{"formula": "tetragonal Cd5Se4Te", "sg": "I4/mmm", "xc": "GGA-PBEsol", "remark": "without LO-TO splitting", "ω_max(Γ) [cm⁻¹]": 161}
{"formula": "orthorhombic ZnGaSn", "sg": "Fmmm", "xc": "GGA-PBEsol", "near-Fermi-level density of states (DOS, window half-width ≈ 0.2 eV) [states/eV per atom]": 0.380, "polarization-averaged intraband plasma energy [eV]": 9.229, "directionally averaged resistivity–mean free path product [10⁻¹⁶ Ω m²]": 7.759}
{"formula": "orthorhombic PdNO2F6", "sg": "Cmmm", "case": "at 1.5 GPa", "xc": "r2SCAN meta-GGA", "near-Fermi-level density of states (DOS, window half-width ≈ 0.2 eV) [states/eV per atom]": 0.504, "spin polarisation of the electronic states near the Fermi level [%]": -92.14, "maximum local spin moment [Bohr magnetons]": 0.375}
{"formula": "tetragonal Ca2ZnSn", "sg": "P4/mmm", "xc": "PET-OMat-S (machine-learned potential)", "lowest q = 0 optical phonon frequency ν_opt (minus sign if imaginary) [cm⁻¹]": 30.14}
{"formula": "tetragonal MoPt2Co", "sg": "P4/mmm", "xc": "GGA-PBEsol", "remark": "doubtful: differences from other cells or methods may come from unequal k-meshes, smearings or other settings", "VRH shear modulus G [GPa]": 145.6, "aggregate Young's modulus Y (VRH) [GPa]": 370.4, "elastic stiffness c11 [GPa]": 522.6, "elastic stiffness c12 [GPa]": 113.5, "elastic stiffness c13 [GPa]": 191.2, "elastic stiffness c33 [GPa]": 401.2}
{"formula": "LaCo2Al2B", "sg": "P4/mmm", "xc": "PET-OMat-S (machine-learned potential)", "formation energy [eV atom⁻¹]": -0.44}
{"formula": "orthorhombic CdZn2Te3", "sg": "Cmc21", "xc": "HSE06 hybrid DFT", "theoretical E_g (direct) [eV]": 1.929}
{"formula": "triclinic Al4Se5S", "sg": "P1", "xc": "r2SCAN meta-GGA", "volume [Å³ per atom]": 24.7}
{"formula": "orthorhombic Sn3SiGe4", "sg": "Amm2", "case": "+0.5% biaxial strain in the (100) plane", "xc": "MACE-MPA-0 (machine-learned potential)", "lowest q = 0 optical phonon frequency ν_opt (minus sign if imaginary) [cm⁻¹]": 44.02}
{"formula": "Al2SSe2", "sg": "Cc", "case": "on the lattice of Ga2SSe2", "xc": "r2SCAN meta-GGA", "theoretical E_g (direct) [eV]": 3.229}
{"formula": "tetragonal Ti3Mo2Rh", "sg": "P4/mmm", "xc": "GGA-PBEsol", "theoretical band gap [eV]": 0.00}
{"formula": "Sc6P3TeSe2", "sg": "C2/m", "xc": "GGA-PBEsol", "remark": "without LO-TO splitting", "ω_max(Γ) [cm⁻¹]": 373}
{"formula": "tetragonal Pd4GeSi", "sg": "P4/mmm", "xc": "HISS", "lowest q = 0 optical phonon frequency ν_opt (minus sign if imaginary) [cm⁻¹]": 92.29}
{"formula": "orthorhombic SrAl2Te2Se2", "sg": "Pnc2", "xc": "r²SCAN+D4", "remark": "doubtful: it includes the strain energy of another functional's geometry", "formation energy [eV atom⁻¹]": -1.21}
{"formula": "monoclinic Ga2AlInAs3Sb", "sg": "Cm", "case": "+2% biaxial strain in the (100) plane", "xc": "r2SCAN meta-GGA", "remark": "without LO-TO splitting", "ω_max(Γ) [cm⁻¹]": 336}
{"formula": "tetragonal Mg2SnSiN4", "sg": "I-42m", "case": "-4.5% uniaxial strain along [100]", "xc": "r²SCANh", "theoretical E_g (direct) [eV]": 3.094}
{"formula": "CoIn4", "sg": "I4/mmm", "xc": "PBEsol+DMFT", "theoretical band gap [eV]": 0.00}
{"formula": "Ca3MgCu2", "sg": "P4/mmm", "case": "+1% biaxial strain in the (100) plane", "xc": "r2SCAN meta-GGA", "c-axis length [Å]": 12.00, "calculated density [g cm⁻³]": 2.961, "mean distance to the closest neighbouring atom [Å]": 3.140, "d_min(Ca–first shell) [Å]": 3.054, "largest Ca–ligand distance in the first coordination shell [Å]": 3.093}
{"formula": "cubic TaRu2Ti", "sg": "Fm-3m", "xc": "HSE06 hybrid DFT", "theoretical band gap [eV]": 0.00}
{"formula": "trigonal Hf2TaSe4Te2", "sg": "P3m1", "case": "+1% uniaxial strain along [1-100], other dimensions held", "xc": "HSE06+D3(BJ)", "near-Fermi-level density of states (DOS, window half-width ≈ 0.2 eV) [states/eV per atom]": 0.302, "elastic strain energy [meV/atom]": 0.808, "uniaxial tensile stress (negative in compression) [GPa]": 1.134}
{"formula": "Zr4TiNb3Ge4", "sg": "I-42m", "xc": "vdW-DF2", "near-Fermi-level density of states (DOS, window half-width ≈ 0.4 eV) [states/eV per atom]": 0.638}
{"formula": "trigonal Ti2SSeTe2", "sg": "P3m1", "xc": "rVV10", "volume [Å³ per atom]": 24.8}
{"formula": "tetragonal SrPbWMoO8", "sg": "I-4", "xc": "BEEF-vdW", "formation energy [eV atom⁻¹]": -2.34}
{"formula": "TiAu3", "sg": "Pm-3m", "xc": "EAM (force field)", "longitudinal sound velocity v_l (polycrystalline) [km s⁻¹]": 3.402, "polycrystalline shear wave velocity [km s⁻¹]": 1.277, "elastic Debye temperature θ_D [K]": 166.2}